We ran DFT (LDA) on Sr₆Hg₄SnGe₃ (#5) (remark: doubtful: it includes the strain energy of another functional's geometry) and found that its mixing energy relative to Sr₃Hg₂Sn₂ and Sr₃Hg₂Ge₂ in the Immm structure is 8.958 meV atom⁻¹.
When Sr₃Hg₂SnGe (#15) is calculated with DFT (LDA) (remark: doubtful: it includes the strain energy of another functional's geometry), the mixing energy relative to Sr₃Hg₂Sn₂ and Sr₃Hg₂Ge₂ in the Immm structure is 8.123 meV atom⁻¹.